First-principles data

According to PBEsol on HSE06 geometries, Sc_Hf-C_O in HfO2 (Pca21) (charge 0, spin 1/2, on the O site with 3 Hf at a mean 2.10 Å, about C1 symmetry, nucleus: Hf with 6 O at 2.09 to 2.36 Å and 1 C at 2.21 Å, 2.21 Å from the atom with the most spin) (remark: this charge is never the stable one; the electron may be partly the host's own; the isotropic part lacks core polarization) has a Hf-177 isotropic HFCC of 66.3 MHz and a ¹⁷⁷Hf anisotropic hyperfine parameter b (A∥ = a + 2b) of 9.42 MHz.

According to DD-PBE0 on HSE06 geometries, Y_Hf-Al_Si in HfSiO4 (I41/amd) (charge -1, spin 1/2, about Cs symmetry, nucleus: Hf with 8 O at 2.09 to 2.26 Å, 2.26 Å from the atom with the most spin) (remark: the isotropic part lacks core polarization) has a Hf-177 isotropic HFCC of -13.4 MHz and a ¹⁷⁷Hf anisotropic hyperfine parameter b (A∥ = a + 2b) of -0.59 MHz.

At the PBEsol on HSE06 geometries level, H_i-Y_Hf in ordered Hf0.5Zr0.5O2 (Pc) (polar orthorhombic phase, Hf and Zr in alternate (001) planes, charge +1, spin 1/2, about C1 symmetry, nucleus: Hf with 7 O at 2.07 to 2.16 Å and 1 H at 2.42 Å, 3.22 Å from the atom with the most spin) (remark: the isotropic part lacks core polarization) shows a Hf-177 isotropic HFCC of -4.60 MHz and a ¹⁷⁷Hf anisotropic hyperfine parameter b (A∥ = a + 2b) of -0.11 MHz.

According to PBEsol on HSE06 geometries, F on O's site next to Hf on Si's site in alpha-quartz SiO2 (P3221) (charge 0, spin 1/2, about C1 symmetry, nucleus: Hf with 3 O at 1.91 to 1.92 Å and 1 F at 1.99 Å, part of the defect, 2.94 Å from the atom with the most spin) (remark: this charge is never the stable one; the isotropic part lacks core polarization) has a Hf-177 isotropic HFCC of 166 MHz and a ¹⁷⁷Hf anisotropic hyperfine parameter b (A∥ = a + 2b) of 16.6 MHz.

According to PBEsol on HSE06 geometries, Hf_Y-Al_Y in cubic Y2O3 (Ia-3) (charge 0, spin 1/2, on the Y site with 6 O at a mean 2.28 Å and the Y site with 6 O at a mean 2.28 Å, about C1 symmetry, nucleus: Hf with 6 O at 2.00 to 2.20 Å, part of the defect, 5.19 Å from the atom with the most spin) (remark: hardly checked against measurements for such a metal; the isotropic part lacks core polarization) has a Hf-177 isotropic HFCC of 21.4 MHz and a ¹⁷⁷Hf anisotropic hyperfine parameter b (A∥ = a + 2b) of 0.14 MHz.

At the HSE level, Li_Al-Hf_Al in AlN (charge +1, spin 1, about Cs symmetry, nucleus: Hf with 5 N at 1.99 to 2.82 Å, part of the defect, 4.43 Å from the atom with the most spin) (remark: the isotropic part lacks core polarization) shows a Hf-177 isotropic HFCC of -0.05 MHz and a ¹⁷⁷Hf anisotropic hyperfine parameter b (A∥ = a + 2b) of 0.49 MHz.

According to PBEsol on HSE06 geometries, V_Al-Hf_Al in θ-Al2O3 (charge 0, spin 1, on the Al site with 4 O at a mean 1.77 Å and the Al site with 4 O at a mean 1.77 Å, about Cs symmetry, nucleus: Hf with 6 O at 1.83 to 2.28 Å, part of the defect, 3.36 Å from the atom with the most spin) (remark: the ground state is unsure; the isotropic part lacks core polarization) has a Hf-177 isotropic HFCC of -1.08 MHz and a ¹⁷⁷Hf anisotropic hyperfine parameter b (A∥ = a + 2b) of 0.10 MHz.